{"compound": "Ca3LaSe4", "space_group": "I4/mmm, no. 139", "method": "r²SCAN+rVV10", "plasma energy ħω_p [eV]": 3.25, "rms Fermi velocity ⟨v_F²⟩^(1/2) [×10⁵ m/s]": 6.56, "electrical resistivity times electron MFP [×10⁻¹⁶ Ω m²]": 30.8, "lowest free-carrier plasma energy [eV]": 2.91, "maximum plasma frequency [eV]": 3.41, "resistivity × MFP along the best axis [×10⁻¹⁶ Ω m²]": 28.1}
{"compound": "EuZr4S8", "space_group": "R-3m, no. 166", "method": "r²SCAN", "saturation magnetisation μ_0M_s [T]": 0.24, "spin polarization P at the Fermi energy [%]": 11}
{"compound": "PuO3", "space_group": "Pm-3m, no. 221", "method": "r²SCAN", "saturation magnetisation μ_0M_s [T]": 0.34, "spin polarization P at the Fermi energy [%]": 100}
{"compound": "Ba2MgP2", "space_group": "Cmc21, no. 36", "method": "r²SCAN+rVV10", "ratio of bulk to shear moduli (K/G)": 1.66, "longitudinal sound velocity [km s⁻¹]": 4.37, "vt [km s⁻¹]": 2.52, "average sound velocity [km s⁻¹]": 2.80, "θ_Debye [K]": 268, "minimum phonon thermal conductivity [W/m·K]": 0.54}